Simulation summary

When Al4SiO8 (C2/m, #12) (pressurized to 1.5 GPa) is calculated with GGA-PBEsol, the hole effective mass (harmonic mean over directions) is 5.476 m_e.

We ran GGA-PBE on CaF2-type nickel disilicide and found that its average DOS within approximately ±0.2 eV of the Fermi level is 0.303 states/eV per atom and its ⟨vF⟩ is 6.805 10⁵ m/s.